ordered Al₂S₂Te₀.₅Se₀.₅ (No. 8) was studied in r2SCAN meta-GGA (remark: doubtful: it includes the strain energy of another functional's geometry), where its alloy formation enthalpy from the C2/m parent compounds Al₂S₂Se and Al₂S₂Te equals 3.592 meV per atom.